Crystal; Space group; Method; Net moment [μB per atom]
orthorhombic Bi₂Fe₄O₉; Pbam; r2SCAN+U; 0.00
tetragonal LaMnC; P4/nmm; r2SCAN+rVV10; 0.58
BaMn3(PO4)3; Imma; DFT-r2SCAN; 0.00
cubic BaVO₃; Pm3̄m; DFT-r2SCAN; 0.20